low-density non-crystalline InGaZnO4 (mass density 5.53 g/cm³), Ga atom (bonded to 4 O; 3.72 Å from the defect) at interstitial H (charge -1; as a hydroxyl; nearest metals Zn at 2.6 Å, In at 2.8 Å, Ga at 2.9 Å, Ga at 2.9 Å and In at 3.1 Å) by r2SCAN (remark: not checked against measurements; a learned potential made the glass; it may ionize in a larger cell; metals trap two of the electrons, and in HSE06 such forms are almost never as stable as charge +1; without the cell's charged background, about 0.2 eV higher per unit of positive charge; with the core hole its sign may differ) → Ga 1s binding energy shift in the initial-state approximation, relative to the Ga mean in the pristine film -0.02 eV, Ga 1s binding energy shift in the initial-state approximation, relative to the same atom without the defect 0.03 eV